First-principles data

## GeSc2S4 in I-4m2
DFT-PBE results
minimum optical phonon frequency ω_min at the Γ point (imaginary modes negative): -42.88 cm-1

## Ru2Ba2N3F3 in Fmm2, +1.6% uniaxial deformation along [100]
DFT-PBE results
remark: doubtful
lattice parameter b: 13.72 Å

## orthorhombic gadolinium scandium oxide
DFT-PBE results
remark: doubtful
electron effective mass m*: 4.27 m0

## ScB2As3 in P-6m2
optB88-vdW results
electronic DOS in a window of about ±0.4 eV centered on the Fermi energy: 0.463 states/eV per atom